r2SCAN predicts that a scandium-on-hafnium substitution in half-Heusler RhHfAs (space group F-43m) (1 in 8) has an a-axis lattice constant of 6.047 Å, a ⟨d_NN⟩ (dopant site, 4-fold coordination) of 2.652 Å and a change in average atomic volume of 0.115 %.
r2SCAN gives GaVO3 (space group P63/mmc) an a-axis lattice constant of 3.203 Å, a c-axis length of 11.64 Å, a theoretical density of 5.412 g/cm^3, a mean nearest-neighbour (NN) spacing of 1.944 Å and a min. internuclear distance of 1.850 Å.
r2SCAN gives V7Pt (space group Im-3m) an a-axis lattice constant of 5.976 Å.
r2SCAN predicts that an oxygen-on-chlorine substitution in muriate of potash (25% O) has an a-axis lattice constant of 6.150 Å, a ⟨d_NN⟩ (dopant site, 6-fold coordination) of 3.075 Å and a change in average atomic volume of -6.526 %.